Simulation summary

Crystal  Space group  Case  Theory  Remark  Substitution energy [eV]
trigonal TiTa₂SiC₄  #156  Bi on the Ta site (site 1 of 2), substituted fraction x = 1/8  HSE06  -  4.62
tetragonal Ga₃ZnAu₄La₂  #115  Cd on the Ga site (5-fold site), substituted fraction x = 1/12  PBEsol  doubtful  0.72
tetragonal ordered Hf₀.₆Zr₀.₄N  #139  B on the N site (next to 1 Hf and 5 Zr), substituted fraction x = 1/25  PBEsol  -  2.54
tetragonal GaPdHf₄  #124  Cd on the Pd site, substituted fraction x = 1/4  MACE-MPA-0 (machine-learned potential)  -  1.81
orthorhombic GaIn₂P₃  #25  As on the P site (site 4 of 4), substituted fraction x = 1/12  vdW-DF-C09  doubtful: it includes the strain energy of another functional's geometry  0.05
Mg2TaPt3  P4/mmm  Zn substituting for Mg, 1 in 8  rev-vdW-DF2  doubtful: it includes the strain energy of another functional's geometry  0.35
Mg5Zn2In  Fmmm  Sn substituting for In, 1 in 4  N12  doubtful: it includes the strain energy of another functional's geometry  -0.23
monoclinic Sn₃GeSi₂  #8  In on the Sn site (site 2 of 6), substituted fraction x = 1/18  PET-MAD-S 1.6 (machine-learned potential)  -  0.06
Zr3V2C5  R-3m  Hf substituting for Zr (site 2 of 2), 1 in 12  HSE06  doubtful: the cells may differ in a second way, such as a distortion that only some of them made, so their differences needn't come from the stated change  -0.43
D022 InPd₃  -  Ti on the In site, substituted fraction x = 1/8  r2SCAN  -  -0.33
hexagonal AuCuO₂  #194  N on the O site, substituted fraction x = 1/16  r2SCAN  -  3.17
trigonal Hf₃S₂Te₄  #156  As on the Te site (site 1 of 4), substituted fraction x = 1/16  rVV10  -  0.61
Y3GaS6  Cmc21  Zn substituting for Ga, 1 in 4  r2SCAN+D3(BJ)-ATM  -  1.45
orthorhombic Cu₂AgPS₄  #31  Mn on the P site, substituted fraction x = 1/4  PET-OMat-S (machine-learned potential)  -  -0.24
Ag2GaGeTe4  I-4  Zn substituting for Ga, 1 in 4  r2SCAN  -  -0.42
Y8SiSe3S4  R-3m  Cl substituting for Se, 1 in 6  HSE06  -  1.23